First-principles data

formula, symmetry, system, method, remark, electrical resistivity in the T → 0 limit [micro-ohm cm], residual electrical resistivity normalized by defect concentration [μΩ cm per % of sites]
nickel silicide NiSi, Pnma, "randomly distributed substitutional Hf on Si sites, 12.0 defects per 100 lattice sites, i.e. 24% of the Si sublattice, static lattice, directionally averaged", r2SCAN + Kubo-Greenwood on PBEsol geometries, "the lattice partly rebuilt itself on relaxing; a cell changed shape, which a film might not allow; not fully relaxed", 211, 18
Al3Sc, Pm-3m, "randomly placed Ta atoms on Sc sites, 2.9 per 100 lattice sites, or 12% of the Sc sites, atoms at rest, averaged over directions", LDA + Kubo-Greenwood on PBEsol geometries, the extrapolation to zero broadening is over 20% unsure, 13.6, 4.7